- zinc-blende SiGe (space group F-43m), Cd on Si's site, an ordered alloy, charge -1, spin 1/2, about Cs symmetry, nucleus: Si with 4 Ge at 2.40 Å, 5.95 Å from the atom with the most spin, mean of 2 alike: DD-PBE0 on HSE06 geometries (remark: sensitive to the k-mesh; the isotropic part lacks core polarization) A$_{iso}$(²⁹Si) -7.41 MHz, A$_{dip}$(²⁹Si) (A∥ = A$_{iso}$ + 2A_dip) -2.16 MHz
- Si, complex formed by substitutional Bi and substitutional Te, charge 0, spin 1/2, about C3v symmetry, nucleus: Si with 4 Si at 2.36 Å, 4.48 Å from the atom with the most spin, mean of 3 alike, the lower in isotropic coupling's size of 2 such: PBEsol on HSE06 geometries (remark: probably depends on the cell's size; the isotropic part lacks core polarization) A$_{iso}$(²⁹Si) -17.0 MHz, A$_{dip}$(²⁹Si) (A∥ = A$_{iso}$ + 2A_dip) -0.07 MHz
- 3C-SiC (space group F-43m), Mn on Si's site, 3C polytype, charge 0, spin 3/2, about Cs symmetry, nucleus: Si with 4 C at 1.88 to 1.89 Å, 3.08 Å from the atom with the most spin, mean of 2 alike: DD-PBE0 on HSE06 geometries (remark: the isotropic part lacks core polarization) A$_{iso}$(²⁹Si) -9.29 MHz, A$_{dip}$(²⁹Si) (A∥ = A$_{iso}$ + 2A_dip) -0.75 MHz
- alpha-quartz SiO2 (space group P3221), N on O's site next to interstitial Li, charge -1, spin 1/2, about C1 symmetry, nucleus: Si with 4 O at 1.66 to 1.74 Å, with the most spin: PBEsol on HSE06 geometries (remark: this charge is never the stable one; the isotropic part lacks core polarization) A$_{iso}$(²⁹Si) -889 MHz, A$_{dip}$(²⁹Si) (A∥ = A$_{iso}$ + 2A_dip) -32.3 MHz